rev-vdW-DF2 run on OH-terminated α-cristobalite SiO2(101) with 4.9 single Si-OH groups per nm², band of the O-H stretch of OH bonded to Zr (the 3rd highest in wavenumber of 3 such; one mode per cell) at the reacting site before the step Zr-O-H* + Hf(NMe2)4 → Zr-O-Hf(NMe2)3* + HNMe2 (earlier: ZrCl4 binds at O-H and loses Cl as HCl, then H2O replaces the grafted group's Cl with OH, releasing HCl (three times)), 1.6 nm² per periodic cell finished: mean bond length ⟨r⟩ of the stretching bonds = 0.973 angstrom
GGA-PBEsol run on β-Si3N4(0001) with 6.0 NH2 and 6.0 NH per nm², band of the Si-N stretch of NH2 bonded to Si (mixed with the motion of the slab's own bonds; rock of NH2 bonded to Si; 8 modes per cell) at the reacting site after the step N-H* + MoCl5 → N-MoCl4* + HCl, 1.5 nm² cell (remark: other bonds also changed, which the equation doesn't show; the product may have lower forms) finished: mean bond length ⟨r⟩ of the stretching bonds = 1.717 angstrom